With GFN1-xTB (tight binding), we obtain for GeSi7 (#8) (-2.4% biaxial strain in the (001) plane) a frequency of the lowest Γ-point optical mode (negative values denote imaginary frequencies) of 74.17 cm⁻¹.

Calculations on YSc2InN (#123) (-0.75% uniaxial strain along [110]) with DFT-PBEsol yield a cell volume per atom of 18.6 A^3/atom.

Calculations on Ti4MoIr3 (P4/mmm) with DFT-HSE06 (remark: doubtful: it includes the strain energy of another functional's geometry) yield a ΔH_f of -0.82 eV per atom.

With DFT-HSE06, we obtain for Ra2LaSbO6 (#148) a calculated lowest direct band-gap energy E_dir of 5.605 eV.

Calculations on Tl2VF6 (Fm-3m) (+1.6% uniaxial strain along [111]) with DFT-r2SCAN (remark: doubtful: the cells may be in different spin or electronic states, so their differences needn't come from the stated change) yield a DOS within ~0.2 eV of E_F of 0.592 states/eV per atom, a highest spin magnetic moment among all atomic sites of 0.872 μ_B and a strain energy E_s of -8.304 meV per atom.

Calculations on GeSb2Se4 (R-3m) with SCAN yield a calculated lowest direct band-gap energy E_dir of 0.257 eV.

With mBEEF, we obtain for Ba2Mg3Zn (#166) a ΔH_f of -0.08 eV per atom.

Calculations on In2GaPSb2 (#115) (on the lattice of In2GaAsSb2) with DFT-PBEsol yield a frequency of the lowest Γ-point optical mode (negative values denote imaginary frequencies) of 34.11 cm⁻¹.

With DFT-HSE06, we obtain for SrYAuSTe2 (#63) (on the lattice of SrLaAuSTe2) a calculated lowest direct band-gap energy E_dir of 1.611 eV.

With HSE06+D3(BJ), we obtain for TiSSe (P63mc) a frequency of the lowest Γ-point optical mode (negative values denote imaginary frequencies) of 34.48 cm⁻¹.

With DFT-HSE06, we obtain for OsRuP4 (#10) (on the lattice of OsRuAs4) a calculated lowest direct band-gap energy E_dir of 1.597 eV.

Calculations on Zr3Ru3Ir3Al2In (#44) with HISS+SOC yield a calculated energy band gap of 0.69 eV.